First-principles data

1. tetragonal ScMgCo₄B₄ (P4/mmm): DFT (r2SCAN) mean Bader effective charge QB of Sc 1.68 e, mean Bader effective charge QB of Mg 1.66 e, mean Bader effective charge QB of Co -0.26 e, mean Bader effective charge QB of B -0.58 e